- Ni2Cu3Ag3Al2 [Pm]: GGA-PBEsol total magnetic moment per atom 0.03 μ_B/atom
- Zr6RuTeSe [P-6]: GGA-PBEsol enthalpy of formation -0.71 eV atom⁻¹
- Sc4PdAg3(110) surface [P4/mmm], 7.1 Å film: HSE (remark: doubtful: it includes the strain energy of another functional's geometry) E_surf 1.23 J m-2
- Zr3Cu4Al2 [C2/m]: r²SCAN enthalpy of formation -0.30 eV atom⁻¹